Computed values

Crystal & System & Functional & Remark & Result \\
\hline
iPrOH adsorbed on fluorinated monoclinic HfO2(001), with 7.6 bridging F per nm² & non-dissociative adsorption, θ = 0.95 nm⁻² & ωB97M-V//r2SCAN+rVV10 & not checked against measurements; one of several forms of this termination; the surface is metastable, as it has a lower form & electronic adsorption energy ΔE$_{ads}$, exothermic negative -1.70 eV \\
InMe3 adsorbed on bare α-Al2O3(1-102) & coverage 0.82 per nm², intact & ωB97M-V//r2SCAN+rVV10 & not checked against measurements & electronic adsorption energy ΔE$_{ads}$, exothermic negative -1.84 eV \\
Mo(CO)6/monolayer WS2, freestanding & undissociated, 0.72 molecules/nm² & HSE06-D3//r2SCAN+rVV10 & not checked against measurements & electronic adsorption energy ΔE$_{ads}$, exothermic negative -0.61 eV \\
MoO2(acac)2 adsorbed on Mo(321) precovered with 16.2 B per nm² & 1.67 nm² cell, acac: acetylacetonate & RPBE//rev-vdW-DF2 & the same calculation in rev-vdW-DF2 missed its lab check on clean surfaces & adsorbate binding energy (negative = attractive) -1.27 eV \\